formula	symmetry	theory	change in the HSE06 band gap for 1% of stretch in the plane [meV]
PtThTe$_{2}$	No. 156	HSE06, on rev-vdW-DF2's cells	184.7